First-principles data

Calculations on IrCr₇ (I4/mmm) with DFT (PBEsol) (remark: doubtful; without LO-TO splitting) yield a highest phonon wavenumber at q = 0 (without LO–TO splitting) of 328 1/cm.